- Ti4RhN2 (Cmcm): r2SCAN colour CIELAB (L*) 77, colour CIELAB (a*) 3, colour CIELAB (b*) 5, colour CIELAB (C*) 6
- orthorhombic SnAu₂ (Pnma): r2SCAN colour CIELAB (L*) 91, colour CIELAB (a*) -1, colour CIELAB (b*) 2, colour CIELAB (C*) 2